{"compound": "uncovered (111) face of rhodium", "system": "C atom (in CO; bonded to O, and to 3 Rh of the surface; one of 2 alike) of reacted Mo(CO)6 (split into C4MoO4 (on Rh) and 2 × CO (on Rh)), coverage 1.01 per nm²", "method": "PBEsol ΔSCF on r2SCAN+rVV10 geometries", "remark": "its lab check passed, but had no case like this; other products may be lower", "C 1s XPS peak position on a Fermi-referenced binding-energy scale calibrated with one measured line [eV]": 285.39}
{"compound": "amorphous Hf2Si2O5N2", "system": "reaction Si-N + H2O → Si-OH + H-N of one molecule with one Si-N bond, at one 1.69 Å bond picked for a low transition state, with the attacked Si bonded to 3 O and 1 N, and the leaving N to 1 Si and 3 Hf at angles of 95°, 97° and 138° to the bond", "method": "rev-vdW-DF2 on r2SCAN+rVV10 geometries", "remark": "the same calculation in r2SCAN+rVV10 missed its lab check on reaction energies; a learned potential made the glass; other bonds change too; the search is unsure in glasses with a metal; the attacked bond doesn't fully break", "energy of reaction from the separated gas molecule and glass, negative when energetically favored [eV]": -0.54}
{"compound": "dissociative attachment process e + SF5Br → F⁻ + SF4Br in the gas phase", "method": "PBE0-D3(BJ)//ωB97X-D3(BJ)", "remark": "not checked against measurements; a species has a lower, rearranged form", "thermochemical threshold E_th(0 K) [eV]": 0.87}
{"compound": "4H-silicon carbide", "system": "F_C, 4H polytype, charge 0, spin 1/2, on the quasi-cubic site of C, about Cs symmetry, nucleus: C with 4 Si at 1.87 to 1.89 Å, 4.4 Å from the atom with the most spin, mean of 2 alike", "method": "HSE06", "A_iso(¹³C) [MHz]": 31.2, "anisotropic ¹³C HFC A_aniso (A∥ = A_iso + 2A_aniso) [MHz]": 1.83, "Voronoi atomic spin population ρ [electrons]": 0.020, "atomic s spin population ρ_s (PAW sphere) [electrons]": 0.004, "net p-electron spin within the atom's projector augmented-wave sphere [electrons]": 0.010}
{"compound": "calcium monosilicide", "space_group": "Cmcm, no. 63", "method": "r2SCAN", "remark": "not checked against measurements; uses lower magnetic states in which it wasn't relaxed", "Schottky formation energy per f.u. (isolated vacancies) [eV]": 2.81, "formation energy of a well-separated antisite pair [eV]": 5.74, "Ca Frenkel pair formation energy for well-separated defects [eV]": 5.26, "Si Frenkel pair formation energy for well-separated defects [eV]": 3.97}
{"compound": "freestanding HfO2 membrane with (100) faces and 6 cation layers, derived from the antipolar orthorhombic Pbca polymorph", "system": "indexed on a 10.0 × 5.2 × 5.0 Å cell, with 3 H2O taken up on each face per 26 Å² cell", "method": "HSE06 on r2SCAN+rVV10 geometries", "remark": "this method missed its lab check; some molecules are loosely bound and turn easily; sensitive to the arrangement of H; the k-mesh can miss a band edge", "E_vac − E_VBM(bulk) averaged over both surfaces [eV]": 8.71}
{"compound": "dissociation of adsorbed cyclo[CH(SiI3)CHCHCHCH] into adsorbed Cp and adsorbed SiI3 on Ru/Si-terminated CsCl-type RuSi(110)", "method": "rev-vdW-DF2", "silicon-carbon distance in the activated complex (bond being broken) [Å]": 2.51, "absolute value of the transition-state imaginary frequency, frozen slab [1/cm]": 76, "q_ads(TS), net Bader charge [e]": -0.49, "change in forward activation energy on including zero-point energy [eV]": -0.06}
{"compound": "V-doped monoclinic HfO2 (P21/c) with 12.5% of cation sites doped and charge-compensating cation vacancies on 3.12% of cation sites", "system": "stress-free, one quasi-random Hf27V4O64 cell", "method": "r2SCAN+rVV10", "remark": "not checked against measurements", "smallest pseudocubic lattice constant [Å]": 5.060, "median of the three pseudocubic lattice parameters [Å]": 5.113, "largest of the three pseudocubic cell lengths [Å]": 5.311}